{"compound": "Ag1 Cu2 P7 Sn1", "space_group": "P2₁/m", "method": "DFT (r2SCAN)", "bulk modulus B [GPa]": 75}
{"compound": "Se4 Y3", "space_group": "Cmmm", "method": "r2SCAN+rVV10", "bulk modulus B [GPa]": 60}